Relaxed structures from a DFT study of Y on Al's site in Ga3AlP4 (P-43m)

They can include metastable forms and reference structures, such as a clean host or a free molecule. Learned potentials proposed many of the starting structures, and made any amorphous part.

A periodic cell (Al5Ga18P24Y), relaxed in r2SCAN with forces of up to 0.12 eV/Å left:
48
Lattice="-5.4595 -5.4595 5.4595 -5.4595 5.4595 5.4595 -5.4595 0 -10.9189" pbc="T T T"
P -6.798 1.332 -6.85
Ga -8.132 -2.669 -5.456
Al -5.432 0.003 -5.486
Ga -8.148 2.674 -5.464
Y -10.924 -5.417 -5.448
P -6.78 -1.32 -4.09
P -9.551 1.359 -4.092
P -12.416 3.927 -3.96
P -9.391 -3.923 -3.932
Ga -13.613 -0.01 -2.753
Ga -2.777 0.003 -2.782
Ga -10.916 -2.669 -2.678
Ga -5.458 -2.724 -2.727
Ga -8.189 0.002 -2.733
Ga -10.916 2.672 -2.678
P -4.084 -1.374 -1.374
P -6.826 1.375 -1.384
P -9.541 4.08 -1.369
P -6.805 -4.072 -1.329
P -9.555 -1.313 -1.326
P -12.289 1.331 -1.32
Al -5.456 0.006 -0.054
Ga -8.189 -2.706 -0.002
Ga -8.191 2.717 -0.002
Al -10.923 0.005 0.052
P -9.573 -4.071 1.327
P -6.824 -1.312 1.322
P -4.088 1.332 1.318
P -12.296 -1.374 1.372
P -9.555 1.375 1.381
P -6.841 4.078 1.366
Ga -10.924 -2.725 2.724
Ga -5.463 -2.669 2.673
Ga -8.191 0.002 2.729
Ga -5.463 2.674 2.677
Ga -13.601 0.004 2.78
Ga -2.77 -0.015 2.752
P -6.98 -3.929 3.929
P -3.975 3.94 3.964
P -4.116 -1.366 4.116
P -9.598 -1.323 4.086
P -6.828 1.358 4.089
Ga -8.245 -2.673 5.449
Al -10.948 -0.002 5.483
Al -5.462 0.008 5.46
Ga -8.236 2.67 5.459
P -6.809 -1.366 6.802
P -9.585 1.329 6.846

A periodic cell (Al5Ga18P24Y, charge +2), relaxed in r2SCAN with forces of up to 0.24 eV/Å left:
48
Lattice="-5.4595 -5.4595 5.4595 -5.4595 5.4595 5.4595 -5.4595 0 -10.9189" pbc="T T T"
P -9.572 -1.418 -6.795
P -6.868 1.344 -6.825
Ga -8.097 -2.725 -5.489
Al -5.474 -0.012 -5.506
Ga -8.23 2.731 -5.467
Y -10.938 -4.914 -5.428
P -4.159 1.374 -4.17
P -6.791 -1.355 -4.07
P -9.559 1.347 -4.102
P -12.298 4.068 -4.072
P -9.206 -3.877 -3.74
Ga -2.84 -0.102 -2.863
Ga -8.202 -0.006 -2.755
Ga -5.469 2.707 -2.751
Ga -13.629 -0.062 -2.738
Ga -10.913 2.707 -2.744
Ga -10.952 -2.703 -2.642
P -4.096 -1.384 -1.362
P -12.263 1.322 -1.381
P -6.833 1.353 -1.382
P -9.539 -1.334 -1.336
P -9.558 4.053 -1.35
Ga -8.188 -2.733 -0.002
Al -10.918 0.003 0.042
Al -5.461 0.003 -0.038
Ga -8.187 2.686 -0.003
P -6.84 -1.346 1.346
P -6.824 4.053 1.348
P -12.288 -1.389 1.358
P -4.118 1.33 1.377
P -9.546 1.356 1.379
Ga -5.41 -2.714 2.645
Ga -2.755 -0.058 2.734
Ga -10.91 2.707 2.743
Ga -5.465 2.716 2.747
Ga -8.177 -0.005 2.75
Ga -13.537 -0.106 2.853
P -7.152 -3.89 3.739
P -9.595 -1.35 4.066
P -6.817 1.344 4.098
P -12.224 1.38 4.164
Ga -8.282 -2.72 5.468
Al -10.912 -0.016 5.5
Al -5.46 -0.014 5.461
Ga -8.16 2.721 5.452
P -6.805 -1.427 6.789
P -9.511 1.338 6.815
P -9.56 -1.363 9.541

A periodic cell (Al5Ga18P24Y, charge +2, atomic moments summing to 1.2 μB), relaxed in r2SCAN:
48
Lattice="-5.4595 -5.4595 5.4595 -5.4595 5.4595 5.4595 -5.4595 0 -10.9189" pbc="T T T"
P -9.569 -1.379 -6.805
P -6.817 1.34 -6.831
Ga -8.099 -2.674 -5.492
Al -5.441 -0.011 -5.485
Ga -8.179 2.696 -5.453
Y -10.942 -5.23 -5.433
P -6.777 -1.336 -4.075
P -9.546 1.343 -4.092
P -9.281 -3.853 -3.826
Ga -2.79 -0.074 -2.804
Ga -10.947 -2.665 -2.655
Ga -13.631 -0.013 -2.742
Ga -8.182 -0.004 -2.736
Ga -10.902 2.68 -2.708
Ga -5.467 2.714 -2.734
P -4.096 -1.384 -1.365
P -12.277 1.327 -1.351
P -6.828 1.362 -1.374
P -9.551 4.062 -1.358
P -6.801 -4.075 -1.337
P -9.537 -1.322 -1.326
Ga -8.189 -2.73 -0.004
Al -10.921 0.002 0.043
Al -5.456 0.006 -0.04
Ga -8.189 2.699 -0.002
P -9.578 -4.077 1.33
P -6.841 -1.327 1.326
P -12.283 -1.389 1.364
P -4.099 1.335 1.351
P -9.552 1.364 1.372
P -6.83 4.061 1.353
Ga -5.421 -2.673 2.649
Ga -8.194 -0.004 2.731
Ga -2.752 -0.01 2.742
Ga -10.91 2.716 2.728
Ga -5.473 2.694 2.711
Ga -13.587 -0.075 2.797
P -7.087 -3.858 3.819
P -4.019 3.989 4.013
P -9.604 -1.333 4.069
P -6.828 1.343 4.087
Ga -8.211 2.682 5.442
Ga -8.277 -2.671 5.475
Al -10.944 -0.014 5.478
Al -5.462 0.015 5.461
P -6.813 -1.382 6.801
P -9.565 1.331 6.823
P -6.922 3.957 6.921

A periodic cell (Al5Ga18P24Y, charge -2, atomic moments summing to 0.7 μB), relaxed in r2SCAN with forces of up to 0.18 eV/Å left:
48
Lattice="-5.4595 -5.4595 5.4595 -5.4595 5.4595 5.4595 -5.4595 0 -10.9189" pbc="T T T"
P -6.805 1.334 -6.857
Ga -8.14 -2.683 -5.459
Al -5.441 0.007 -5.492
Ga -8.157 2.689 -5.478
Y -10.945 -5.427 -5.417
P -6.785 -1.315 -4.098
P -9.557 1.367 -4.103
P -9.38 -3.946 -3.931
Ga -13.597 -0.015 -2.761
Ga -2.787 -0.002 -2.799
Ga -10.908 -2.681 -2.692
Ga -5.464 -2.717 -2.73
Ga -8.193 0.008 -2.742
Ga -10.918 2.671 -2.679
P -4.088 -1.369 -1.375
P -6.827 1.377 -1.383
P -9.547 4.087 -1.368
P -6.79 -4.07 -1.317
P -9.555 -1.311 -1.329
P -12.286 1.32 -1.318
Al -5.461 0.005 -0.052
Ga -8.187 -2.701 -0.003
Ga -8.193 2.724 -0.004
Al -10.919 0 0.056
P -9.585 -4.068 1.315
P -6.822 -1.312 1.327
P -4.091 1.332 1.318
P -12.294 -1.375 1.372
P -9.554 1.378 1.381
P -6.837 4.081 1.361
Ga -10.917 -2.721 2.725
Ga -5.46 -2.683 2.683
Ga -8.185 0.007 2.734
Ga -5.454 2.688 2.685
Ga -13.586 0 2.792
Ga -2.785 -0.011 2.758
P -6.976 -3.959 3.921
P -4.126 -1.367 4.126
P -9.593 -1.32 4.09
P -6.819 1.365 4.094
Ga -8.228 -2.689 5.438
Al -10.939 -0.003 5.488
Al -5.461 0.007 5.459
Ga -8.237 2.671 5.46
P -6.796 -1.373 6.789
P -9.579 1.322 6.851
P -6.973 3.931 6.974
P -9.444 -1.475 9.432

A periodic cell (Al5Ga18P24Y, charge -4), relaxed in r2SCAN with forces of up to 0.13 eV/Å left:
48
Lattice="-5.4595 -5.4595 5.4595 -5.4595 5.4595 5.4595 -5.4595 0 -10.9189" pbc="T T T"
P -6.829 1.326 -6.872
Ga -8.157 -2.717 -5.47
Al -5.474 -0.001 -5.507
Ga -8.169 2.699 -5.486
P -4.153 1.375 -4.171
P -6.796 -1.334 -4.108
P -9.564 1.352 -4.119
P -9.377 -3.998 -3.946
Ga -13.586 -0.035 -2.774
Ga -8.195 -0.004 -2.756
Ga -2.812 -0.017 -2.833
Ga -10.899 -2.72 -2.717
Ga -5.469 -2.73 -2.74
Ga -10.911 2.656 -2.688
Ga -5.457 2.724 -2.741
P -4.103 -1.37 -1.379
P -6.833 1.365 -1.39
P -9.559 4.085 -1.365
P -6.783 -4.082 -1.314
P -9.556 -1.329 -1.346
P -12.28 1.299 -1.327
Al -5.475 0 -0.051
Ga -8.194 -2.717 -0.013
Al -10.914 -0.02 0.042
Ga -8.195 2.713 -0.011
Y -0.11 0.019 0.062
P -6.836 -1.321 1.318
P -4.103 1.329 1.316
P -6.84 4.075 1.348
P -12.286 -1.38 1.371
P -9.558 1.364 1.369
Ga -5.462 -2.703 2.668
Ga -8.186 0.002 2.729
Ga -5.45 2.701 2.699
Ga -13.578 -0.016 2.799
Ga -2.818 -0.024 2.765
P -7.004 -3.972 3.872
P -4.152 -1.383 4.134
P -9.599 -1.328 4.084
P -6.817 1.355 4.092
Ga -8.224 -2.712 5.417
Ga -8.245 2.66 5.449
Al -10.936 -0.013 5.483
Al -5.475 -0.012 5.458
P -6.795 -1.4 6.776
P -9.575 1.302 6.842
P -7.019 3.901 7.013
P -9.455 -1.436 9.443

A periodic cell (Al5Ga18P24Y, charge -3, atomic moments summing to 0.3 μB), relaxed in r2SCAN with forces of up to 0.12 eV/Å left:
48
Lattice="-5.4595 -5.4595 5.4595 -5.4595 5.4595 5.4595 -5.4595 0 -10.9189" pbc="T T T"
Y -5.473 0.025 -10.868
P -6.805 1.333 -6.87
Ga -8.137 -2.693 -5.464
Al -5.442 0.006 -5.5
Ga -8.157 2.698 -5.491
P -6.781 -1.31 -4.107
P -9.557 1.374 -4.119
P -9.363 -3.956 -3.931
Ga -13.563 -0.017 -2.793
Ga -8.19 0.008 -2.757
Ga -2.803 -0.008 -2.834
Ga -10.894 -2.691 -2.703
Ga -5.459 -2.706 -2.738
Ga -10.918 2.675 -2.695
P -4.085 -1.363 -1.381
P -6.827 1.379 -1.392
P -9.55 4.093 -1.377
P -6.777 -4.069 -1.323
P -9.546 -1.303 -1.339
P -12.28 1.313 -1.327
Al -5.47 0.003 -0.065
Ga -8.179 -2.69 -0.012
Ga -8.19 2.737 -0.013
Al -10.904 0.001 0.052
P -9.59 -4.062 1.296
P -6.814 -1.318 1.328
P -4.094 1.324 1.312
P -6.826 4.084 1.349
P -12.29 -1.362 1.363
P -9.543 1.379 1.377
P -1.523 -1.515 1.514
Ga -10.914 -2.709 2.716
Ga -5.458 -2.714 2.686
Ga -8.176 0.009 2.73
Ga -5.445 2.685 2.681
Ga -13.57 -0.01 2.799
Ga -2.799 -0.009 2.764
P -6.977 -3.996 3.91
P -4.131 -1.387 4.126
P -9.579 -1.328 4.087
P -6.806 1.371 4.094
Ga -8.213 -2.719 5.428
Al -5.449 0.005 5.45
Al -10.929 -0.004 5.474
Ga -8.231 2.669 5.453
P -6.77 -1.396 6.761
P -9.566 1.315 6.844
P -9.428 -1.455 9.409

A periodic cell (Al5Ga18P24Y, charge -1, atomic moments summing to 0.3 μB), relaxed in r2SCAN with forces of up to 0.12 eV/Å left:
48
Lattice="-5.4595 -5.4595 5.4595 -5.4595 5.4595 5.4595 -5.4595 0 -10.9189" pbc="T T T"
P -6.796 1.33 -6.859
Ga -8.135 -2.663 -5.457
Al -5.44 0.004 -5.494
Ga -8.146 2.676 -5.472
P -6.777 -1.319 -4.089
P -9.553 1.358 -4.096
P -9.385 -3.932 -3.936
Ga -2.775 0.004 -2.783
Ga -10.912 -2.666 -2.686
Ga -13.614 -0.017 -2.743
Ga -8.192 0.008 -2.736
Ga -10.918 2.674 -2.68
Ga -5.463 2.723 -2.732
P -4.085 -1.38 -1.377
P -6.826 1.372 -1.377
P -9.54 4.077 -1.367
P -6.797 -4.073 -1.318
P -9.551 -1.317 -1.325
P -12.288 1.329 -1.316
Ga -8.191 -2.718 0
Al -10.928 -0.001 0.048
Al -5.45 0.003 -0.049
Ga -8.192 2.707 0
P -9.585 -4.073 1.323
P -6.829 -1.312 1.319
P -4.086 1.335 1.312
P -12.295 -1.384 1.373
P -9.56 1.372 1.377
P -6.839 4.075 1.363
Ga -5.461 -2.662 2.675
Ga -8.188 0.008 2.731
Ga -2.769 -0.018 2.743
Ga -10.921 2.724 2.731
Ga -5.456 2.682 2.68
Ga -13.6 0.006 2.78
P -6.981 -3.932 3.924
P -3.984 3.955 3.979
P -4.116 -1.35 4.115
P -9.602 -1.319 4.082
P -6.824 1.359 4.089
Ga -8.239 -2.662 5.444
Y -5.477 -5.408 5.478
Al -10.939 -0.001 5.493
Al -5.463 0.007 5.459
Ga -8.236 2.671 5.462
P -6.809 -1.351 6.804
P -9.583 1.326 6.852
P -6.957 3.931 6.957

A periodic cell (Al5Ga18P24Y, charge +1, atomic moments summing to 0.6 μB), relaxed in r2SCAN with forces of up to 0.15 eV/Å left:
48
Lattice="-5.4595 -5.4595 5.4595 -5.4595 5.4595 5.4595 -5.4595 0 -10.9189" pbc="T T T"
P -6.803 1.329 -6.846
Ga -8.137 -2.635 -5.483
Al -5.428 0.007 -5.467
Ga -8.158 2.658 -5.45
P -6.791 -1.317 -4.082
P -9.571 1.354 -4.095
P -9.335 -3.799 -3.817
Ga -2.752 -0.006 -2.759
Ga -5.462 -2.73 -2.733
Ga -8.201 0.007 -2.729
Ga -10.941 2.701 -2.713
Ga -5.472 2.723 -2.734
Ga -10.973 -2.623 -2.645
P -4.095 -1.378 -1.391
P -6.833 1.369 -1.379
P -9.563 4.076 -1.366
P -6.81 -4.068 -1.328
P -9.56 -1.301 -1.309
P -12.31 1.349 -1.343
Al -5.471 -0.024 -0.056
Ga -8.205 -2.715 0.009
Y -16.073 0.015 0.004
Al -10.94 0.026 0.041
Ga -8.2 2.711 -0.008
P -6.839 -1.336 1.336
P -4.093 1.311 1.288
P -6.845 4.087 1.34
P -9.563 -4.082 1.353
P -12.308 -1.369 1.361
P -9.566 1.375 1.373
Ga -5.518 2.632 2.615
Ga -5.486 -2.695 2.687
Ga -8.211 -0.009 2.718
Ga -2.746 -0.009 2.707
Ga -13.607 -0.022 2.8
P -3.911 3.825 3.822
P -6.898 -4.023 4.002
P -9.584 -1.352 4.08
P -4.109 -1.357 4.078
P -6.843 1.349 4.07
Ga -8.226 -2.717 5.427
Al -5.457 0.017 5.427
Ga -8.214 2.706 5.433
Al -10.926 -0.012 5.467
P -6.815 -1.364 6.774
P -9.577 1.364 6.815
P -6.893 4 6.87
Ga -8.157 0.023 8.121

A periodic cell (Al11Ga36P48Y), relaxed in r2SCAN:
96
Lattice="5.4595 10.9189 5.4595 5.4595 5.4595 -10.9189 -5.4595 10.9189 -5.4595" pbc="T T T"
P 1.365 15.013 -12.288
Al 0.008 10.916 -10.925
Ga 2.729 13.645 -10.919
Al -0.002 16.371 -10.921
Ga 2.729 19.105 -10.911
Y 5.469 27.261 -10.907
P 4.091 9.554 -9.552
P 1.363 12.279 -9.563
P -1.367 15.011 -9.556
P 4.097 15.009 -9.56
P 1.359 17.736 -9.558
P 4.092 20.477 -9.553
Ga 2.728 10.919 -8.19
Ga 0.003 13.641 -8.198
Ga 5.455 13.64 -8.189
Ga 2.734 16.373 -8.197
Ga 5.454 19.102 -8.193
Ga 2.724 21.831 -8.183
Ga 5.466 8.238 -8.137
Ga 5.449 24.517 -8.139
P 4.094 6.823 -6.822
P 1.365 9.551 -6.828
P 6.829 9.591 -6.786
P -1.361 12.283 -6.828
P 4.093 12.277 -6.82
P 1.369 15.003 -6.843
P 6.823 15.008 -6.831
P 4.101 17.732 -6.827
P 1.36 20.466 -6.824
P 6.8 20.499 -6.844
P 4.081 23.173 -6.788
Al -0.005 5.457 -5.452
Ga 2.723 8.181 -5.457
Al -0.002 10.91 -5.464
Ga 2.728 13.645 -5.463
Ga 8.131 13.59 -5.454
Ga -2.676 13.698 -5.455
Al 0.022 16.372 -5.487
Al 5.464 16.369 -5.46
Ga 2.742 19.107 -5.47
Ga 8.145 19.15 -5.469
Al 5.434 10.911 -5.439
P 1.358 6.82 -4.098
P 4.078 9.543 -4.091
P -1.367 9.553 -4.094
P 1.361 12.277 -4.104
P 6.779 12.252 -4.076
P 4.096 15.008 -4.1
P -1.326 15.05 -4.092
P 1.385 17.713 -4.141
P 6.825 17.742 -4.099
P 4.134 20.464 -4.13
P -3.944 12.447 -3.947
P 9.38 14.849 -3.932
Ga 0.007 19.051 -2.788
Ga 2.783 21.832 -2.784
Ga -2.731 5.465 -2.731
Ga 2.73 5.46 -2.734
Ga 0.001 8.186 -2.731
Ga 5.456 8.184 -2.733
Ga -2.685 10.929 -2.687
Ga 2.722 10.914 -2.728
Ga 0.008 13.645 -2.733
Ga 5.451 13.648 -2.719
Ga 2.736 16.372 -2.736
Ga 8.136 16.371 -2.675
Ga 5.463 19.105 -2.734
P 1.526 20.313 -1.538
P 1.368 4.095 -1.371
P -1.362 6.824 -1.363
P 4.1 6.817 -1.369
P 1.361 9.55 -1.364
P 4.091 12.274 -1.362
P 1.366 15.017 -1.369
P -1.363 17.744 -1.365
P 4.132 17.713 -1.379
P -1.337 12.291 -1.338
P 6.79 15.004 -1.326
Al -0.001 5.451 -0.002
Ga 2.732 8.181 -0.005
Al 0.001 10.911 -0.001
Al 5.458 10.91 0.001
Ga 2.727 13.643 -0.006
Ga 8.184 13.643 0.004
Al 0.001 16.376 0
Ga 2.78 19.06 -0.011
P 1.338 12.286 1.336
P 4.076 15.04 1.341
P 1.359 6.822 1.357
P 4.09 9.549 1.362
P 6.818 12.281 1.363
P 1.363 17.749 1.362
Ga 2.73 5.464 2.729
Ga 2.689 10.923 2.688
Ga 5.452 13.691 2.685
P 3.957 12.425 3.955

A periodic cell (Al11Ga36P48Y, charge -1, atomic moments summing to 0.3 μB), relaxed in r2SCAN:
96
Lattice="5.4595 10.9189 5.4595 5.4595 5.4595 -10.9189 -5.4595 10.9189 -5.4595" pbc="T T T"
P 1.364 15.014 -12.288
Y 5.467 5.484 -10.907
Ga 2.731 13.646 -10.923
Al -0.003 16.37 -10.925
Ga 2.73 19.108 -10.912
P 4.093 9.554 -9.555
P 1.366 12.282 -9.568
P -1.363 15.013 -9.558
P 4.101 15.011 -9.563
P 1.36 17.738 -9.562
P 4.096 20.484 -9.556
Ga 2.73 10.918 -8.19
Ga 0.004 13.636 -8.199
Ga 5.458 13.64 -8.188
Ga 2.736 16.372 -8.197
Ga 5.454 19.103 -8.193
Ga 2.725 21.835 -8.182
Ga 5.466 8.237 -8.133
Ga 5.45 24.515 -8.146
P 4.094 6.824 -6.825
P 1.366 9.553 -6.827
P 6.826 9.596 -6.783
P -1.362 12.284 -6.829
P 4.095 12.281 -6.819
P 1.369 15.004 -6.844
P 6.824 15.009 -6.829
P 4.102 17.735 -6.827
P 1.359 20.469 -6.825
P 6.795 20.505 -6.842
P 4.081 23.182 -6.785
Al -0.002 5.459 -5.459
Ga 2.724 8.178 -5.461
Al -0.003 10.909 -5.467
Ga 2.729 13.645 -5.464
Ga 8.142 13.592 -5.454
Ga -2.669 13.698 -5.46
Al 0.028 16.374 -5.491
Al 5.468 16.37 -5.462
Ga 2.745 19.108 -5.474
Ga 8.142 19.152 -5.47
Al 5.462 21.837 -5.465
Al 5.433 10.913 -5.436
P 1.357 6.824 -4.1
P 4.078 9.544 -4.094
P -1.365 9.555 -4.098
P 1.361 12.279 -4.107
P 6.778 12.262 -4.077
P 4.098 15.011 -4.104
P -1.32 15.055 -4.098
P 1.387 17.72 -4.146
P 6.829 17.743 -4.1
P 4.137 20.463 -4.131
P 9.408 14.856 -3.957
P -3.926 12.466 -3.934
Ga 0.012 19.052 -2.78
Ga 2.777 21.817 -2.773
Ga -2.73 5.462 -2.732
Ga 2.732 5.459 -2.734
Ga 0 8.186 -2.731
Ga 5.458 8.183 -2.734
Ga -2.681 10.927 -2.683
Ga 2.722 10.912 -2.728
Ga 0.009 13.647 -2.733
Ga 5.449 13.647 -2.717
Ga -2.725 16.38 -2.729
Ga 2.739 16.376 -2.736
Ga 8.148 16.356 -2.687
Ga 5.467 19.101 -2.734
P 1.501 20.324 -1.513
P 1.369 4.096 -1.372
P -1.36 6.826 -1.363
P 4.101 6.821 -1.368
P 1.359 9.552 -1.362
P 4.091 12.275 -1.36
P 1.365 15.023 -1.369
P -1.361 17.747 -1.364
P 4.133 17.723 -1.377
P -1.334 12.297 -1.335
P 6.792 15.004 -1.326
Al -0.001 5.447 -0.006
Ga 2.733 8.181 -0.005
Al 0.002 10.913 -0.001
Al 5.461 10.911 0.001
Ga 2.728 13.646 -0.008
Ga 8.185 13.642 0.007
Al 0.004 16.38 -0.002
Ga 2.773 19.062 -0.014
P 1.339 12.291 1.334
P 4.082 15.045 1.333
P 1.359 6.822 1.355
P 4.095 9.549 1.359
P 6.823 12.28 1.363
P 1.366 17.752 1.359
Ga 2.691 10.921 2.686
Ga 5.456 13.69 2.678
P 3.943 12.448 3.939

A periodic cell (Al11Ga36P48Y, charge +1, atomic moments summing to 0.6 μB), relaxed in r2SCAN:
96
Lattice="5.4595 10.9189 5.4595 5.4595 5.4595 -10.9189 -5.4595 10.9189 -5.4595" pbc="T T T"
P 1.512 17.915 -14.859
Ga -0.006 13.605 -13.601
Ga 2.772 16.397 -13.603
P 1.366 15.013 -12.284
Ga 2.705 8.225 -10.926
Al 0.024 10.919 -10.924
Ga -2.728 13.647 -10.915
Ga 2.737 13.652 -10.922
Al -0.001 16.376 -10.914
Ga 2.736 19.116 -10.913
P 4.1 9.557 -9.56
P 1.377 12.282 -9.56
P -1.363 15.004 -9.552
P 4.099 15.009 -9.558
P 1.369 17.741 -9.561
P 4.102 20.477 -9.556
Ga -2.663 10.923 -8.255
Ga 0.014 8.189 -8.197
Ga 2.737 10.92 -8.194
Ga 0.006 13.64 -8.195
Ga 5.462 13.648 -8.192
Ga 2.739 16.382 -8.197
Ga 0.002 19.106 -8.192
Ga 5.467 19.113 -8.196
Ga 2.734 21.834 -8.186
Ga 2.681 5.462 -8.14
Ga 5.46 8.248 -8.134
P 1.38 14.996 -6.851
P 4.1 6.819 -6.824
P 1.368 9.553 -6.829
P 6.833 9.592 -6.786
P -1.362 12.282 -6.824
P 4.096 12.279 -6.828
P 6.83 15.005 -6.83
P 4.111 17.735 -6.838
P 1.368 20.464 -6.829
P 6.819 20.492 -6.843
P 4.09 23.17 -6.79
Al 0.01 5.46 -5.45
Ga -2.666 8.143 -5.472
Ga 2.731 8.186 -5.464
Al 0.005 10.92 -5.464
Ga 2.733 13.645 -5.465
Ga 8.14 13.6 -5.452
Ga -2.68 13.705 -5.452
Al 0.027 16.368 -5.494
Al 5.467 16.374 -5.464
Ga 2.749 19.108 -5.477
Y -5.395 10.849 -5.445
Al 5.433 10.916 -5.44
P 1.369 6.825 -4.094
P 4.078 9.537 -4.088
P -1.363 9.559 -4.095
P 6.788 12.248 -4.077
P 1.365 12.281 -4.097
P -1.324 15.048 -4.091
P 4.102 15 -4.106
P 1.396 17.703 -4.148
P 6.829 17.738 -4.103
P 4.14 20.456 -4.135
P 9.387 14.859 -3.935
Ga 0.001 2.767 -2.765
Ga 0.017 19.051 -2.796
Ga -2.724 5.469 -2.736
Ga 2.736 5.465 -2.731
Ga 0.005 8.193 -2.732
Ga 2.729 10.921 -2.73
Ga 5.456 13.65 -2.724
Ga 0.013 13.657 -2.73
Ga 2.747 16.372 -2.74
P 1.559 20.294 -1.567
P 1.37 4.098 -1.372
P -1.362 6.825 -1.371
P 4.102 6.82 -1.366
P 1.369 9.548 -1.368
P 4.093 12.276 -1.364
P 1.376 15.019 -1.369
P -1.354 17.746 -1.365
P 4.14 17.709 -1.383
P -1.332 12.292 -1.341
P 6.8 14.997 -1.331
Al 0.005 5.465 -0.005
Ga 2.735 8.189 -0.002
Al 0.009 10.914 0.001
Al 5.464 10.915 -0.006
Ga 2.735 13.653 -0.004
Al 0.01 16.382 -0.003
P 1.352 12.284 1.34
P 4.089 15.033 1.345
P 1.369 6.82 1.361
P 4.101 9.547 1.362
P 6.826 12.277 1.359
P 1.37 17.749 1.358
Ga 2.736 5.47 2.734
Ga 2.706 10.929 2.699
P 3.991 12.397 3.981

A periodic cell (Al5Ga18P24Y, charge +1, net moment 1 μB), relaxed in HSE06 with forces of up to 0.20 eV/Å left:
48
Lattice="-5.4595 -5.4595 5.4595 -5.4595 5.4595 5.4595 -5.4595 0 -10.9189" pbc="T T T"
P -6.818 1.32 -6.855
Ga -8.088 -2.635 -5.545
Al -5.421 0.015 -5.494
Ga -8.187 2.686 -5.502
Y -10.774 -5.286 -5.281
P -6.774 -1.318 -4.096
P -9.559 1.352 -4.118
P -9.182 -3.731 -3.74
Ga -8.194 0.013 -2.753
Ga -2.752 -0.024 -2.783
Ga -10.99 -2.634 -2.656
Ga -10.931 2.675 -2.729
Ga -5.46 2.714 -2.749
P -4.094 -1.374 -1.388
P -12.295 1.316 -1.371
P -6.825 1.36 -1.393
P -9.563 4.062 -1.377
P -6.792 -4.066 -1.341
P -9.546 -1.314 -1.336
Ga -8.191 -2.718 -0.003
Al -10.931 0.013 0.033
Al -5.462 -0.008 -0.05
Ga -8.187 2.704 -0.016
P -9.558 -4.088 1.333
P -12.289 -1.397 1.334
P -6.829 -1.336 1.324
P -4.104 1.335 1.316
P -6.836 4.072 1.338
P -9.553 1.362 1.356
Ga -5.478 -2.712 2.665
Ga -8.194 -0.009 2.717
Ga -2.774 -0.023 2.711
Ga -10.9 2.729 2.711
Ga -5.475 2.68 2.673
Ga -13.558 -0.086 2.804
P -6.929 -4.01 3.967
P -4.055 3.994 3.998
P -9.585 -1.351 4.064
P -4.126 -1.374 4.083
P -6.829 1.346 4.069
Ga -8.238 -2.716 5.419
Al -5.465 0.003 5.439
Ga -8.228 2.674 5.42
Al -10.926 -0.025 5.464
P -6.824 -1.371 6.772
P -9.576 1.336 6.812
P -6.937 3.957 6.892
Ga -8.193 -0.039 8.146

A periodic cell (Al5Ga18P24Y), relaxed in HSE06:
48
Lattice="-5.4595 -5.4595 5.4595 -5.4595 5.4595 5.4595 -5.4595 0 -10.9189" pbc="T T T"
P -6.798 1.332 -6.85
Ga -8.132 -2.669 -5.456
Al -5.432 0.003 -5.486
Ga -8.148 2.674 -5.464
Y -10.924 -5.417 -5.448
P -6.78 -1.32 -4.09
P -9.551 1.359 -4.092
P -12.416 3.927 -3.96
P -9.391 -3.923 -3.932
Ga -13.613 -0.01 -2.753
Ga -2.777 0.003 -2.782
Ga -10.916 -2.669 -2.678
Ga -5.458 -2.724 -2.727
Ga -8.189 0.002 -2.733
Ga -10.916 2.672 -2.678
P -4.084 -1.374 -1.374
P -6.826 1.375 -1.384
P -9.541 4.08 -1.369
P -6.805 -4.072 -1.329
P -9.555 -1.313 -1.326
P -12.289 1.331 -1.32
Al -5.456 0.006 -0.054
Ga -8.189 -2.706 -0.002
Ga -8.191 2.717 -0.002
Al -10.923 0.005 0.052
P -9.573 -4.071 1.327
P -6.824 -1.312 1.322
P -4.088 1.332 1.318
P -12.296 -1.374 1.372
P -9.555 1.375 1.381
P -6.841 4.078 1.366
Ga -10.924 -2.725 2.724
Ga -5.463 -2.669 2.673
Ga -8.191 0.002 2.729
Ga -5.463 2.674 2.677
Ga -13.601 0.004 2.78
Ga -2.77 -0.015 2.752
P -6.98 -3.929 3.929
P -3.975 3.94 3.964
P -4.116 -1.366 4.116
P -9.598 -1.323 4.086
P -6.828 1.358 4.089
Ga -8.245 -2.673 5.449
Al -10.948 -0.002 5.483
Al -5.462 0.008 5.46
Ga -8.236 2.67 5.459
P -6.809 -1.366 6.802
P -9.585 1.329 6.846

A periodic cell (Al5Ga18P24Y, charge -1, net moment 1 μB), relaxed in HSE06:
48
Lattice="-5.4595 -5.4595 5.4595 -5.4595 5.4595 5.4595 -5.4595 0 -10.9189" pbc="T T T"
P -6.796 1.33 -6.859
Ga -8.135 -2.663 -5.457
Al -5.44 0.004 -5.494
Ga -8.146 2.676 -5.472
P -6.777 -1.319 -4.089
P -9.553 1.358 -4.096
P -9.385 -3.932 -3.936
Ga -2.775 0.004 -2.783
Ga -10.912 -2.666 -2.686
Ga -13.614 -0.017 -2.743
Ga -8.192 0.008 -2.736
Ga -10.918 2.674 -2.68
Ga -5.463 2.723 -2.732
P -4.085 -1.38 -1.377
P -6.826 1.372 -1.377
P -9.54 4.077 -1.367
P -6.797 -4.073 -1.318
P -9.551 -1.317 -1.325
P -12.288 1.329 -1.316
Ga -8.191 -2.718 0
Al -10.928 -0.001 0.048
Al -5.45 0.003 -0.049
Ga -8.192 2.707 0
P -9.585 -4.073 1.323
P -6.829 -1.312 1.319
P -4.086 1.335 1.312
P -12.295 -1.384 1.373
P -9.56 1.372 1.377
P -6.839 4.075 1.363
Ga -5.461 -2.662 2.675
Ga -8.188 0.008 2.731
Ga -2.769 -0.018 2.743
Ga -10.921 2.724 2.731
Ga -5.456 2.682 2.68
Ga -13.6 0.006 2.78
P -6.981 -3.932 3.924
P -3.984 3.955 3.979
P -4.116 -1.35 4.115
P -9.602 -1.319 4.082
P -6.824 1.359 4.089
Ga -8.239 -2.662 5.444
Y -5.477 -5.408 5.478
Al -10.939 -0.001 5.493
Al -5.463 0.007 5.459
Ga -8.236 2.671 5.462
P -6.809 -1.351 6.804
P -9.583 1.326 6.852
P -6.957 3.931 6.957
